crystal & space group & system & functional & remark & formation energy E$_f$ [eV] \\
\hline
TiCrN$_2$ & P4/mmm, No. 123 & neutral $\mathrm{N_{i}}$ defect, 32-site supercell, all Δμ = 0 relative to the elemental phases & rSCAN & doubtful: it includes the strain energy of another functional's geometry & 5.92 \\
B2 CoFe & - & neutral $\mathrm{B_{i}}$ defect, 32-atom simulation cell, Co-rich chemical potentials & r2SCAN meta-GGA & doubtful: it includes the strain energy of another functional's geometry & 2.54 \\
InAlO$_3$ & P6$_3$/mmc, No. 194 & neutral $\mathrm{Vac_{O}}$ defect (3-fold site), 30-site supercell, all Δμ = 0 relative to the elemental phases & PBEsol+D3(BJ) & doubtful: it includes the strain energy of another functional's geometry & 6.52 \\
Hf2SSeTe2 & P3m1 & neutral H interstitial, 24-atom cell, from the pure elements & DFT-LDA & doubtful: it includes the strain energy of another functional's geometry & 0.48 \\
ZrO$_2$ (zirconium dioxide) & Pca2$_1$, No. 29 & neutral $\mathrm{H_{i}}$ defect, 24-atom simulation cell, O-rich chemical potentials & DFT (PBE) & doubtful: it includes the strain energy of another functional's geometry & 2.37 \\
B$_3$N$_2$P & Cm, No. 8 & neutral $\mathrm{Vac_{P}}$ defect (site 2 of 2), 36-site supercell, all Δμ = 0 relative to the elemental phases & PBE+D3(BJ) & doubtful: it includes the strain energy of another functional's geometry & 2.48 \\
ScInAlN$_3$ & P3m1, No. 156 & neutral $\mathrm{Vac_{Sc}}$ defect, 24-site supercell, all Δμ = 0 relative to the elemental phases & DFT (PBEsol) & - & 8.91 \\
ordered KBr$_{0.75}$Cl$_{0.25}$ & Im$\bar{3}$m, No. 229 & neutral $\mathrm{Vac_{K}}$ defect, 32-site supercell, all Δμ = 0 relative to the elemental phases & PET-OMat-S+D3(BJ) (machine-learned potential) & - & 3.52 \\
Cr2VSeSTe4 & - & neutral Te_Cr defect (6-fold site) in a sheet, supercell size: 27 atoms, reference: pure elements & MACE-MPA-0 (machine-learned potential) & not the ground state & 1.52 \\
ordered Ge$_{0.75}$Si$_{0.25}$ & R3m, No. 160 & neutral $\mathrm{Ge_{Si}}$ defect, 28-atom simulation cell, Ge-rich chemical potentials & PET-MAD-S 1.6 (machine-learned potential) & - & 0.00 \\
CrPb$_2$O$_5$ & C2/m, No. 12 & neutral $\mathrm{Vac_{Pb}}$ defect (3-fold site), 32-site supercell, all Δμ = 0 relative to the elemental phases & r2SCAN meta-GGA & - & 4.25 \\
ordered Mg$_{0.5}$Zn$_{0.5}$O & Cmmm, No. 65 & neutral $\mathrm{Vac_{O}}$ defect (site 2 of 2), 32-site supercell, all Δμ = 0 relative to the elemental phases & SevenNet-0 (machine-learned potential) & - & 5.23 \\
Li$_3$As (lithium arsenide) & Fm$\bar{3}$m, No. 225 & neutral $\mathrm{Vac_{As}}$ defect, 64-atom simulation cell, Li-rich chemical potentials & MACE-MPA-0+D3(BJ) (machine-learned potential) & - & 1.02 \\
ordered Sn$_{0.25}$Si$_{0.25}$Ge$_{0.5}$ & R3m, No. 160 & neutral $\mathrm{O_{i}}$ defect, 32-site supercell, all Δμ = 0 relative to the elemental phases & DFT-LDA & doubtful: it includes the strain energy of another functional's geometry & -2.90 \\
Rb4GaVF12 & P-3m1 & neutral V interstitial, 36-atom cell, from the pure elements & DFT (PBEsol) & - & -2.13 \\
ordered RbLiSe$_{0.5}$S$_{0.5}$ & P2$_1$/m, No. 11 & neutral $\mathrm{Vac_{Se}}$ defect, 24-site supercell, all Δμ = 0 relative to the elemental phases & PET-MAD-S 1.6 (machine-learned potential) & - & 5.45 \\
ordered Si$_{0.5}$Ge$_{0.5}$ & P1, No. 1 & neutral $\mathrm{Vac_{Ge}}$ defect (site 2 of 4), 32-atom simulation cell, Ge-rich chemical potentials & r2SCAN meta-GGA & doubtful: it includes the strain energy of another functional's geometry & 3.30 \\
Al$_3$BP$_4$ & Cm, No. 8 & neutral $\mathrm{Vac_{Al}}$ defect (site 2 of 3), 32-site supercell, all Δμ = 0 relative to the elemental phases & DFT (PBE) & doubtful: the cell, or its vacuum, may be too small for this result & 3.03 \\
CoCl$_2$ (cobalt(II) chloride) & - & neutral $\mathrm{Vac_{Cl}}$ defect in a sheet, 36-atom simulation cell, Cl-rich chemical potentials & PET-OMat-S (machine-learned potential) & - & 1.74 \\
ordered Ga$_{1.5}$Al$_{0.5}$NP & Cm, No. 8 & neutral $\mathrm{Vac_{Ga}}$ defect (next to 2 N), 32-site supercell, all Δμ = 0 relative to the elemental phases & DFT (PBEsol) & - & 3.29 \\
ordered Ge$_{0.1}$Si$_{0.9}$ & Cm, No. 8 & neutral $\mathrm{Ge_{i}}$ defect, 30-atom simulation cell, Ge-rich chemical potentials & DFT (PBEsol) & - & 3.39 \\
CuP$_2$ (copper diphosphide) & P2$_1$/c, No. 14 & neutral $\mathrm{Vac_{P}}$ defect (5-fold site), 24-atom simulation cell, P-rich chemical potentials & DFT (PBE) & - & 2.06 \\
CrMnO$_4$ & Cmmm, No. 65 & neutral $\mathrm{Vac_{O}}$ defect (next to 2 Cr and 1 Mn), 24-site supercell, all Δμ = 0 relative to the elemental phases & DFT (PBEsol) & - & 3.23 \\
ordered Sc$_{0.8}$Al$_{0.2}$N & C2/m, No. 12 & neutral $\mathrm{Vac_{N}}$ defect (next to 1 Al and 5 Sc), 30-site supercell, all Δμ = 0 relative to the elemental phases & TPSS & doubtful: it includes the strain energy of another functional's geometry & 3.40 \\
GaNbS2Se2 & Pm & neutral S vacancy (2-fold site), 24-atom cell, from the pure elements & PBE+D3(BJ) & - & 1.32 \\
ordered Ga$_{0.5}$Al$_{0.5}$P$_{0.25}$As$_{0.75}$ & P1, No. 1 & neutral $\mathrm{Vac_{As}}$ defect (site 3 of 3), 32-site supercell, all Δμ = 0 relative to the elemental phases & PET-OMat-S (machine-learned potential) & - & 3.37 \\
Bi6TeSe5 & P3m1 & neutral Se vacancy (site 5 of 5), 36-atom cell, from the pure elements & PBE+D3(BJ) & - & 1.77 \\
RuCuAl$_4$ & I422, No. 97 & neutral $\mathrm{H_{i}}$ defect, 24-site supercell, all Δμ = 0 relative to the elemental phases & PET-OMAD-S (machine-learned potential) & - & 0.25 \\
TaNbC2 & R-3m & neutral Ta vacancy, 28-atom cell, from the pure elements & SCAN & doubtful: it includes the strain energy of another functional's geometry & 3.83 \\
CuPt-ordered GaAs$_{0.5}$Sb$_{0.5}$ & R3m, No. 160 & neutral $\mathrm{As_{Sb}}$ defect, 28-site supercell, all Δμ = 0 relative to the elemental phases & PBE+D3 & doubtful: it includes the strain energy of another functional's geometry & -0.62 \\
TiMoTe4 & P-6m2 & neutral Mo-on-Ti antisite, under +1.5% of biaxial strain in the (0001) plane, 24-atom cell, from the pure elements & DFT-LDA & - & 1.77 \\
delafossite copper gallium oxide & R$\bar{3}$m, No. 166 & neutral $\mathrm{Vac_{Ga}}$ defect, 28-site supercell, all Δμ = 0 relative to the elemental phases & r2SCAN+D3(BJ)-ATM & - & 6.40 \\